First-principles data

Compound & Space group & Case & Method & Remark & Result \\
\hline
α-quartz SiO$_2$ & - & vacancy–fluorine defect pair (VSi–FO), charge -2, spin 1/2, about C1 symmetry, nucleus: O with 2 Si at 1.61 to 1.81 Å, part of the defect, 3.88 Å from the atom with the most spin & PBEsol on HSE06 geometries & HSE06, which gave the structure, may spread the hole too far & ¹⁷O isotropic hyperfine coupling constant 0.03 MHz; ¹⁷O dipolar hyperfine coupling T (A∥ = a$_{iso}$ + 2T) -0.14 MHz; quadrupolar coupling constant χ of oxygen-17 -3.98 MHz; N↑ − N↓ in the atom's Voronoi cell 0.000 electrons \\
monoclinic HfO$_2$ & - & manganese atom occupying a hafnium lattice site (MnHf), charge -2, spin 5/2, about C1 symmetry, nucleus: O with 3 Hf at 2.08 to 2.20 Å and 1 Mn at 2.34 Å, 2.34 Å from the atom with the most spin & r2SCAN on HSE06 geometries & in a test radical the isotropic part was over 25% off the all-electron value & ¹⁷O isotropic hyperfine coupling constant -6.63 MHz; ¹⁷O dipolar hyperfine coupling T (A∥ = a$_{iso}$ + 2T) -1.22 MHz \\
alpha-Al2O3 & R-3c & Cu on Al's site, charge -1, spin 1/2, about C1 symmetry, nucleus: O with 3 Al at 1.83 to 1.94 Å and 1 Cu at 1.92 Å, 1.92 Å from the atom with the most spin, mean of 2 alike & PBEsol on HSE06 geometries & - & ¹⁷O isotropic hyperfine coupling constant -40.7 MHz; ¹⁷O dipolar hyperfine coupling T (A∥ = a$_{iso}$ + 2T) -17.1 MHz; quadrupolar coupling constant χ of oxygen-17 2.41 MHz; N↑ − N↓ in the atom's Voronoi cell 0.100 electrons \\